Simulation summary

Crystal & Symmetry & Method & Direct absorption onset at α = 1 μm⁻¹ [eV] & Computed absorption threshold measured from the band-gap energy [eV] & Direct absorption onset at α = 10 μm⁻¹ [eV] & α$_{direct}$ at λ = 589 nm [per μm] & Ideal solar cell efficiency for a 0.5 μm thick absorber with direct absorption only [%] \\
\hline
CaMg$_{2}$SnCl$_{8}$ & P2/m & r²SCAN+rVV10 shifted to the HSE06 gap & 4.45 & 0.13 & 4.52 & 0.00 & 0.0 \\
KHg(SCN)3 & P21/m & r²SCAN shifted to the HSE06 gap & 3.23 & 0.14 & 4.07 & 0.00 & 2.6 \\
BiHgO$_{2}$Cl & P2$_{1}$/m & r²SCAN+rVV10 shifted to the HSE06 gap & 3.36 & 0.24 & 3.59 & 0.00 & 1.8 \\
CsNaHfO$_{3}$ & Cmcm & r²SCAN shifted to the HSE06 gap & 6.12 & 0.70 & 6.63 & 0.00 & 0.0 \\
SrV(AsO$_{4}$)$_{2}$ & C2/m & r²SCAN+U shifted to the HSE06 gap & 3.29 & 0.17 & 4.34 & 0.00 & 1.0 \\
Gd$_{2}$(C$_{3}$H$_{2}$O$_{6}$)$_{3}$·6H$_{2}$O & R32 & r²SCAN+rVV10 shifted to the HSE06 gap & 5.94 & 0.11 & 7.05 & 0.00 & 0.0 \\
Sr$_{5}$Cr$_{3}$F$_{19}$ & P1 & r²SCAN+U shifted to the HSE06 gap & 6.07 & 1.42 & 8.13 & 0.00 & 0.0 \\
ordered Hg$_{0.25}$Cd$_{0.75}$Br$_{2}$ & R$\bar{3}$m & r²SCAN+rVV10 shifted to the HSE06 gap & 3.46 & 0.53 & 4.52 & 0.00 & 1.4 \\